Calculations on a threefold-coordinated Si with two O and one Si neighbours and an unpaired dangling bond, near the SiO2/Si(110) interface (1.4 Å into the amorphous SiO2 from interface 1, total charge 0, reaction: Si-H + NH3 → Si-NH2 + H2) with RPBE (remark: one path at one site in one model; an end point may not be fully relaxed; more than one step, with one saddle converged; not checked against measurements) yield an energy of the transition state with respect to a lone neutral passivated site and a free NH3 molecule of 2.50 eV.

With HISS, we obtain for a Si dangling bond with mixed back-bonding (two C, one N) near nitrided-SiO2-covered 4H-SiC(11-20) (0.6 Å into the 4H-SiC from interface 1, total charge 0, reaction: Si-H + NH3 → Si-NH2 + H2) (remark: one path at one site in one model; the bonds that change differ from those named; not checked against measurements) an energy of the transition state with respect to a lone neutral passivated site and a free NH3 molecule of 1.79 eV.